Calculated properties

crystal	symmetry	system	functional	remark	result	lab value
silver thiophosphate	Pmn2_1	(100)-oriented surface, 7.5-Å-thick slab	LAK	doubtful: it includes the strain energy of another functional's geometry	surface formation energy 0.33 J m⁻²	-
CoNiCu	I4mm	(100) surface, 4.9 Å film	DFT-PBE	doubtful: it includes the strain energy of another functional's geometry	surface formation energy 2.44 J m⁻²	-
cupric oxide	P4_2/mmc	(101)-oriented surface, 5.0-Å-thick slab	DFT-PBEsol	-	mean NN distance 1.837 angstrom; height difference between the highest and lowest nuclei in the film 3.484 angstrom; shortest interatomic distance 1.812 angstrom	-
ordered Pd2Ge0.5Si0.5	C2/m	(100)-oriented surface, 13.2-Å-thick slab	DFT-PBE	doubtful: it includes the strain energy of another functional's geometry	surface formation energy 0.92 J m⁻²	-
Ni2Al5	C2/m	-	EAM (force field)	doubtful: it relaxed to a cell whose proportions differ from the given one's by over 8%	bulk modulus B 125 GPa	-
face-centered cubic cadmium	-	(001)-oriented surface, 9.0-Å-thick slab	DFT-PBE	-	mean NN distance 3.191 angstrom; shortest interatomic distance 3.191 angstrom	-
CuSnO2	P4mm	sheet, 4 layers	DFT-PBE	doubtful	electronic DOS in a window of about ±0.2 eV centered on the Fermi energy 0.385 states/eV per atom	-
BaHfTe3	Pnma	-	DFT-PBEsol	-	calculated bandgap energy 0.18 eV	-
ordered AlP0.5As0.5	P-4m2	neutral Al-on-P antisite defect, 32 atoms/cell	DFT (r2SCAN)	doubtful	calculated largest spacing between adjacent energy levels near the Fermi level 0.383 eV	-
Sc2InAl2N5	C2/m	(110)-oriented surface, 11.7-Å-thick slab	DFT-PBE	-	calculated bandgap energy 0.67 eV	-
ordered PbS0.5Se0.5	R-3m	neutral S-on-Se antisite defect, pure-element reservoirs, 28-atom supercell	PET-OMat-S (machine-learned potential)	-	formation energy E_f 0.05 eV	-
B1 zirconium nitride	-	O dopant on a N site, on 1 of 16 sublattice sites	DFT (r2SCAN)	-	electronic DOS in a window of about ±0.4 eV centered on the Fermi energy 0.312 states/eV per atom	-
copper	-	(111)-oriented surface, 12.4-Å-thick slab	DFT-PBEsol	-	surface formation energy 1.59 J m⁻²	Cu (fcc, Fm-3m): mean surface energy 1.7 J/m²
trigonal platinum dibismuthide	P31m	Sb dopant on a Bi site (site 1 of 3), on 1 of 18 sublattice sites	DFT-PBE	-	electronic DOS in a window of about ±0.4 eV centered on the Fermi energy 0.432 states/eV per atom	-
chalcopyrite copper indium sulfide	-	(110)-oriented surface, 7.8-Å-thick slab	DFT (r2SCAN)	-	mean NN distance 2.297 angstrom; height difference between the highest and lowest nuclei in the film 6.263 angstrom; shortest interatomic distance 2.201 angstrom	-
ordered Hf0.75Ti0.25N	Pmmm	-	optB88-vdW	-	electronic DOS in a window of about ±0.4 eV centered on the Fermi energy 0.341 states/eV per atom	-
PbSnS2	P21/m	-	rev-vdW-DF2	doubtful: the cells may differ in a second way, such as a distortion that only some of them made, so their differences needn't come from the stated change	calculated bandgap energy 0.63 eV	PbSnS2 (Pnma): optical gap 1.05 eV
ordered Cd0.5Zn0.5Se	P3m1	(11-20)-oriented surface, 6.3-Å-thick slab	PBE+D3(BJ)	doubtful: it includes the strain energy of another functional's geometry	surface formation energy 0.43 J m⁻²	-
InAl5Sb6	C222	neutral H interstitial, pure-element reservoirs, 24-atom supercell	DFT-PBEsol	-	formation energy E_f 1.20 eV	-
ZrGeTe4	Cmc2_1	(110)-oriented surface, 11.5-Å-thick slab	HSE06@PBE	-	VBM depth below vacuum 4.99 eV	-
ordered ZnS0.8Te0.2	I-4m2	(100)-oriented surface, 3.9-Å-thick slab	DFT-PBEsol	-	mean NN distance 2.269 angstrom; shortest interatomic distance 2.228 angstrom	-
RbSr3AsSe2	P4/mmm	Te dopant on an As site, on 1 of 4 sublattice sites	MACE-MPA-0 (machine-learned potential)	-	substitution energy E_sub -1.55 eV	-
t-zirconia	-	P dopant on an O site, with 6.25% phosphorus	DFT (r2SCAN)	-	total spin moment per cell 1 μB; maximum spin magnetic moment on a single atom 0.288 μB	-
TiGe2O6	C2	(001)-oriented surface, 5.9-Å-thick slab	DFT-PBEsol	doubtful: it includes the strain energy of another functional's geometry	surface formation energy 1.57 J m⁻²	-
Si2GeC	P-4m2	neutral Si-on-Ge antisite defect, pure-element reservoirs, 32-atom supercell	DFT-PBEsol	-	formation energy E_f -0.22 eV	-
SrZrTe6	Amm2	2D sheet, thickness 1 layer	PBE+D3(BJ)	-	calculated bandgap energy 0.00 eV	-
YCuAsP	P4/nmm	-	DFT-PBEsol	-	heat of formation -0.96 eV/atom	-
Ba2WTeO8	I-4	-	SevenNet-0 (machine-learned potential)	-	polycrystalline shear modulus in the Voigt-Reuss-Hill approximation 20.14 GPa; polycrystalline Young's modulus (Hill) 53.76 GPa; frequency of the highest optical mode at Γ in the computed cell 853.7 cm-1; energy of mixing ΔE_mix (reference states: BaWO4 and BaTeO4, both in space group I41/a) -3.429 meV per atom; ν_VRH 0.335; polycrystalline longitudinal sound velocity 3.814 km s⁻¹	-
YSc4N5	C2/m	-	MACE-MPA-0 (machine-learned potential)	-	lowest zone-center optical phonon frequency (negative if imaginary) 166.9 cm-1	-
ThAl2Pt	Cmcm	-	DFT (r2SCAN)	doubtful: the cell and its end members may not have kept one structure	energy of mixing ΔE_mix (reference states: ThPt3 and ThAl3, both in space group P63/mmc) -217.6 meV per atom	-
PbCdTe2	-	neutral Te-on-Cd antisite defect in a sheet, 36 atoms/cell	DFT-PBE	doubtful: the moment doesn't fit the electron count, so bands are partly filled on this k-mesh	calculated energy gap between occupied and unoccupied states 0.000 eV	-
Ta2VW3	Cmmm	-	DFT-PBEsol	-	heat of formation -0.05 eV/atom	-